First-principles data

Crystal	Symmetry	System	Functional	Remark	Result
Zr4CdN6	C2/m, #12	gap: HSE06, wavelength: 248, period: 100, width: 30, height: 150	Meep, on PBEsol with the gap of HSE06	-	wire-grid extinction ratio (ER) at λ = 248 nm 44.9 dB; transmission of the wire grid at 248 nm 38 %
NbGa2Al	I4/mmm	-	DFT (r2SCAN)	-	B0 136 GPa
Cu2NbTi3	P4mm, #99	-	DFT (r2SCAN)	-	maximum local magnetic moment 0.94 μB; μ_0M_s 0.00 T; abs((N_↑ − N_↓)/(N_↑ + N_↓)) at EF 0.00 %; min(E_non-FM) − EFM -27 meV per magnetic atom
Ni3DyCaP3O	P4/nmm, #129	-	r²SCAN, with independent particles	-	Im(ñ) of the film at 193 nm 1.22; n_film(193 nm) 2.09
ordered K0.5Na0.5NbO3	R3, #146	-	DD-r²SCANH with spin-orbit coupling	-	calculated electronic band gap 4.45 eV
LaCuO3	R-3c	-	DFT (r2SCAN)	-	B0 175 GPa
AlHf2Si2	Immm, #71	-	DFT (r2SCAN)	-	B0 148 GPa
copper(I) aluminate (CuAlO2)	P63/mmc, #194	-	r²SCAN+U	-	r2SCAN+U BTE 4ph share of heat-carrying phonon scattering at T = 300 K 7.1 %
OsAc3	C2/m, #12	-	r²SCAN with the coupling to phonons	-	linear specific heat coefficient at the r2SCAN level 14.70 mJ/(mol K²)
chalcopyrite BeCN2	-	-	DFT (r2SCAN)	-	mean atomic volume 6.1 A^3/atom
ordered Sn0.75Ge0.25O2	Immm, #71	-	DFT (r2SCAN)	-	calculated minimum direct band gap 1.72 eV
Gd2GeO5	P21/c	(20-1) surface	DFT (r2SCAN)	perhaps lowered by a distortion	specific surface energy 0.85 J/m^2